B19 TiAu(1 0 0) (18.4-Å-thick slab) was studied in HSE06, where its density of states within about 0.2 eV of the Fermi energy equals 0.519 states/eV per atom, its degree of spin polarisation around E_F equals -3.17 % and its maximum local spin moment equals 1.314 μB. Within r2SCAN+D3(BJ)-ATM, the point defect Mg_Zn in monoclinic ZnN6 (space group C2) (1/6 substitution) is found to have an energy of substitution of -2.19 eV. tetragonal Ru2Co11NiZn2 (space group I4/mmm) was studied in PBEsol+DMFT, where its largest paramagnetic-state d-shell local moment at long times equals 0.808 μB, its largest equal-time local magnetic moment of any d shell equals 1.571 μB and its m*/m_band equals 1.937. The (10-10) surface of YCuPb (space group P63mc) (7.9 Å film) was studied in HSE03, where its workfunction equals 4.34 eV. A neutral Nb-on-Zr antisite in a sheet of HfZrNbS6 (36-atom cell) was studied in SG4, where its density of states within about 0.4 eV of the Fermi energy equals 0.368 states/eV per atom. Within r2SCAN, hexagonal Hf3Zr3In (space group P6_3/m) is found to have a density of states within about 0.4 eV of the Fermi energy of 0.933 states/eV per atom. Within rev-vdW-DF2, the point defect Tl_Ga (site 1 of 2) in monoclinic InGa3Al2As6 (space group C2) (1/12 substitution) (remark: doubtful: it includes the strain energy of another functional's geometry) is found to have an energy of substitution of 1.12 eV. Within PBEsol, cubic ordered AlTe0.75S0.25 (space group Pm-3m) (remark: doubtful: the cell and its end members may not have kept one structure) is found to have an enthalpy of mixing ΔH_mix from the Fm-3m end members AlTe and AlS of 66.85 meV/atom. A neutral Ta vacancy (next to 2 Ir and 6 Mo) in Ta4Mo3Ir (space group Pmmm) (32-atom cell, from the pure elements) was studied in BLYP (remark: doubtful: it includes the strain energy of another functional's geometry), where its E_f equals 3.12 eV. The (11-20) surface of NaBeP (space group P63/mmc) (5.5 Å film) was studied in HSE06, where its surface energy per unit area equals 1.01 J m-2. MgMnAu2 (space group Fm-3m) was studied in PBEsol, where its bulk modulus K equals 115 GPa. Within HSE06, tetragonal Na4UO5(0 0 1) (space group I4/m) (4.6-Å-thick slab) is found to have a surface energy per unit area of 0.50 J m-2.